Calculated properties

tetragonal Fe₃CoSn₈ in P422 was studied in DFT-PBEsol (remark: doubtful), where its net magnetic moment equals 0.08 μB/atom.

rhombohedral NiSnF₆ in R3̄ (-2% strain applied along the [0001] axis) was studied in DFT-HSE06, where its net magnetic moment equals 0.25 μB/atom.

trigonal VWS₂Te₂ in P3m1 was studied in rVV10, where its net magnetic moment equals 0.13 μB/atom.

rhombohedral FeAlH₆ in R3̄ was studied in DFT (LDA), where its net magnetic moment equals 0.12 μB/atom.

Within DFT (LDA), NiCN2 in R-3m (-4.5% biaxial strain in the (0001) plane) is found to have a net magnetic moment of 0.00 μB/atom.

TiFe3Al2 in P4/mmm was studied in PBEsol+SOC, where its net magnetic moment equals 0.22 μB/atom.

rhombohedral GdRhH₆ in R3̄m was studied in PBEsol+U+SOC, where its net magnetic moment equals 0.87 μB/atom.

Within DFT-r2SCAN, monoclinic Co₁₀SiGe in C2/m is found to have a net magnetic moment of 1.39 μB/atom.

Within rVV10, rhombohedral Ge₂RuNbO₆ in R3 is found to have a net magnetic moment of 0.10 μB/atom.

BaNi2Ti2O7 in I4/mmm was studied in DFT-r2SCAN (remark: not the ground state), where its net magnetic moment equals 0.33 μB/atom.

Within WC, tetragonal PtCo₂Pd in P4mm is found to have a net magnetic moment of 1.02 μB/atom.

Within DFT (LDA), cubic Ba₂ScRuO₆ in Fm3̄m (remark: not the ground state) is found to have a net magnetic moment of 0.19 μB/atom.